Computed values

Calculations on calcium titanate-type magnesium aluminium oxide with GW (G₀W₀@r2SCAN) yield a calculated lowest direct bandgap of 8.216 eV.
Calculations on 21H-carborundum (+2% (0001) biaxial strain, out-of-plane dimension fixed) with DD-r2SCANH yield a calculated lowest direct bandgap of 4.029 eV. Experimentally, unstrained SiC (3C, F-43m) has a smallest direct gap of 6.0 eV (298 K).